First-principles data

compound; symmetry; system; method; remark; result
dissociation of gas-phase Zn(OSiH₃)⁻ into Zn and SiH₃O⁻; -; -; ωB97M-V//ωB97X-D3(BJ); not checked against measurements; dissociation energy at 0 K 0.95 eV
amorphous InGaZnO₄ with a low mass density of 4.75 g cm⁻³; -; "Zn atom (neighbours O at 1.96, 1.97, 1.99 and 2.02 Å; nearest metal In at 2.96 Å; 2.57 Å from the defect) at interstitial H (charge +1; as a hydroxyl; nearest metals Zn at 2.6 Å, Zn at 2.6 Å and In at 3.1 Å)"; LAK ΔSCF on r2SCAN geometries; "not checked against measurements; a learned potential made the glass; without the cell's charged background, about 0.2 eV higher per unit of positive charge"; core-level Zn 2p binding-energy shift (relative to its element's mean in the defect-free film) -0.20 eV
InP; F-43m; 90° Shockley partial, Burgers vector 1/6⟨112⟩, line along ⟨110⟩, glide plane (111), core structure: glide set, with the double-period reconstruction, dipole array with cores 20 Å apart; dielectric-dependent r2SCAN hybrid on r2SCAN geometries; not checked against measurements; line energy (core, elastic and stacking fault parts, mean of the In and P cores) 0.502 eV/Å
cleavage of the Co(CO)(NO)(N₂)–CO bond in gas-phase Co(CO)₂(NO)(N₂); -; -; B2GP-PLYP-D3(BJ)//ωB97X-D3(BJ); not checked against measurements; bond dissociation energy at 0 K 1.47 eV
amorphous In₂O₃; -; "O atom (bonded to 4 In; 3.74 Å from the defect) at interstitial H (charge +1; as a hydroxyl; nearest metals In at 2.9 Å, In at 2.9 Å, In at 2.9 Å, In at 3.1 Å and In at 3.1 Å)"; DFT (r2SCAN); "not checked against measurements; a learned potential made the glass; without the cell's charged background, about 0.2 eV higher per unit of positive charge; with the core hole its sign may differ"; "initial-state O 1s binding-energy shift (relative to its element's mean in the defect-free film) 0.12 eV; initial-state O 1s binding-energy shift (relative to the same atom without the defect) 0.08 eV"
surface reaction C₂H₅_ads → C₂H₄_ads + H_ads on CoSi(100), Co/Si termination; -; -; harmonic transition-state theory on optB88-vdW//rev-vdW-DF2; the same calculation in rev-vdW-DF2 missed its lab check on barriers; "log10 of the forward rate constant in s⁻¹ (200 °C) 6.0; log10 of the forward rate constant in s⁻¹ (300 °C) 7.3; log10 of the forward rate constant in s⁻¹ (400 °C) 8.1; log10 of the backward rate constant in s⁻¹ (300 °C, per site at unit coverages) 7.2"
reaction Rh(acac)(cod)* → Rh(CH3C(O)CHC(CH2)O)(cod)* + H* on Rh(111) precovered with 3.8 NH per nm²; -; 1.57 nm² cell, acac: acetylacetonate, cod: 1,5-cyclooctadiene; RPBE//rev-vdW-DF2; "the barrier may be too high, as the path starts above the reactants' lowest state; any barrier to entering the layer is left out"; energy of the transition state relative to the gas-phase reactant 2.27 eV
amorphous In-Ga-Zn-O (In:Ga:Zn = 5:1:3); -; "O atom (bonded to 2 In, 1 Ga and 1 Zn; 3.39 Å from the defect) at interstitial H (charge -1; as a hydroxyl; nearest metals Zn at 2.4 Å, In at 2.6 Å, In at 2.7 Å, In at 2.7 Å and In at 2.8 Å)"; DFT (r2SCAN); "not checked against measurements; a learned potential made the glass; it may ionize in a larger cell; metals trap two of the electrons, and in HSE06 such forms are almost never as stable as charge +1; without the cell's charged background, about 0.2 eV higher per unit of positive charge; with the core hole its sign may differ"; "initial-state O 1s binding-energy shift (relative to its element's mean in the defect-free film) 0.04 eV; initial-state O 1s binding-energy shift (relative to the same atom without the defect) -0.34 eV"